Within r2SCAN with HSE06 band edges, fluorine at the oxygen position in gamma-Ba4Ta2O9 (P63/m) (Wyckoff site 6h, x = 0.47, y = 0.05, z = 0.25) is found to have an emission width at 300 K (hole capture at charge 0) of 0.76 eV. Within r2SCAN with HSE06 band edges, silicon at the aluminum position in CaAl4S7 (Pmn21) (at (0.12, 0.65, 0.22) on the 4b Wyckoff position) is found to have an emission width at 300 K (hole capture at charge -1) of 0.58 eV. Within r2SCAN+rVV10 with HSE06 band edges, Se vacancy in Te2Se (P63mc) (remark: further charges may be stable) is found to have an emission width at 300 K (hole capture at charge 0) of 0.26 eV. Yttrium at the carbon position in 4H-silicon carbide (Wyckoff position 2a (0, 0, 0.19)) was studied in r2SCAN with HSE06 band edges (remark: further charges may be stable), where its emission width at 300 K (hole capture at charge -1) equals 0.35 eV. Within r2SCAN+rVV10 with HSE06 band edges, P vacancy in AgP15 (P-1) (site 2i at 0.37 0.55 0.63) (remark: further charges may be stable) is found to have an emission width at 300 K (hole capture at charge -1) of 0.23 eV. F on O's site in Bi3InMo2O12 (C2/c) (site 8f at 0.05 0.29 0.53) was studied in r2SCAN with HSE06 band edges (remark: further charges may be stable), where its emission width at 300 K (hole capture at charge 0) equals 0.62 eV. Cl on O's site in NbO(AsO4) (P4/n) (site 2c at 0.25 0.25 0.73) was studied in r2SCAN with HSE06 band edges (remark: further charges may be stable), where its emission width at 300 K (hole capture at charge 0) equals 0.58 eV. Within r2SCAN with HSE06 band edges, cerium at the strontium position in Sr2CuO2Br (R-3m) is found to have an emission width at 300 K (electron capture at charge +2) of 0.50 eV. Within r2SCAN+rVV10 with HSE06 band edges, Mg vacancy in Mg2Cd3Se5 (I-4m2) is found to have an emission width at 300 K (electron capture at charge -1) of 0.41 eV. Carbon at the arsenic position in Ba2MgAs2 (Cmc21) (Wyckoff position 4a (0, 0.17, 0.71)) was studied in r2SCAN+rVV10 with HSE06 band edges, where its emission width at 300 K (hole capture at charge -1) equals 0.35 eV. Molybdenum on the tellurium site in 2H-molybdenum ditelluride was studied in r2SCAN+rVV10 with HSE06 band edges, where its emission width at 300 K (hole capture at charge -1) equals 0.20 eV. Fluorine at the selenium position in CdAl4As4Se (R3m) was studied in r2SCAN with HSE06 band edges (remark: further charges may be stable), where its emission width at 300 K (hole capture at charge 0) equals 0.45 eV. Within HSE06 hybrid DFT, hafnium at the lanthanum position in A-type lanthana is found to have an emission width at 300 K (electron capture at charge +2) of 0.78 eV. Within r2SCAN with HSE06 band edges, a missing oxygen atom in La4SiO8 (Pnma) (Wyckoff position 8d at (0.0, 0.51, 0.26)) is found to have an emission width at 300 K (hole capture at charge +1) of 0.61 eV. Cobalt at the calcium position in SrCaNF (R3m) was studied in r2SCAN with HSE06 band edges, where its emission width at 300 K (hole capture at charge 0) equals 0.54 eV. Interstitial La in LaV3O9 (P21/m) was studied in r2SCAN with HSE06 band edges (remark: further charges may be stable), where its emission width at 300 K (hole capture at charge +2) equals 0.45 eV.